amorphous HfO2 sandwiched between TaN(001) electrodes with 4.8 additional O atoms/nm², N atom (bonded to 4 Ta at 2.02 to 2.15 Å; 2.7 Å from the defect's centre; 0.4 Å into the electrode from the electrode's outer plane) at interstitial N (1.6 Å into the amorphous HfO2 from the electrode's outer plane) in a stack
functional: r²SCAN
remark: one small model of the interface; the stack has a lower, rebuilt form; includes a wider rearrangement of the stack
Bader partial charge q of nitrogen (ground state): -1.65 e